DFT results

Compound & Space group & System & Functional & Remark & top zone-centre optical mode [1/cm] \\
\hline
CsLiPtF6 & P312 & on the lattice of RbLiPtF6 & DFT (r2SCAN) & without LO-TO splitting & 607 \\